Computed values

[SevenNet-0 (machine-learned potential)] Ba2TaO4 (space group I4/mmm), (001) surface, 13.3 Å film: surface formation energy = 0.11 J/m^2
[optB88-vdW] Al2ZnPdSc4 (space group R-3m), Sc_Zn⁰ center, 32-atom supercell: near-Fermi-level density of states (DOS, window half-width ≈ 0.4 eV) = 0.875 states/eV per atom
[AM05] Co5Si3 (space group P63/mcm), V_Co⁰ center (15-fold site), Co-rich case, periodic cell with 32 atoms (remark: doubtful: it includes the strain energy of another functional's geometry): E_form = 1.01 eV
[GGA-PBEsol] ReZrSe4, In_Re center in a sheet, 1 in every 6 substituted: electron work function = 5.32 eV